Computed values

We ran HISS on C_O with added H near the a-HfO₂/a-InGa₃Zn₂O₈ interface (distance from interface 2 into the amorphous InGa₃Zn₂O₈: 6.8 Å) (remark: one site in one model; a metastable level in HSE06; includes a wider rearrangement of the stack; the same calculation in HSE06 missed its lab check) and found that its (+2/+1) charge transition level above the VBM of amorphous InGa₃Zn₂O₈ is 1.95 eV and its (0/-1) charge transition level above the VBM of amorphous InGa₃Zn₂O₈ is 2.43 eV.